First-principles data

According to DFT (r2SCAN), monoclinic CoGa [P21] has a DOS at the Fermi level of 0.55 per eV per atom.

At the r²SCAN+rVV10 level, orthorhombic Ba2LaMnSe5 [Cmc21] shows a shear elastic modulus of 16.8 GPa, a Young's modulus of 44.1 GPa, a negative ratio of transverse to axial strain of 0.32, a theoretical density of 5.29 g/cm³, a bulk modulus −V(∂P/∂V) of 38.6 GPa and an A^U of 1.2.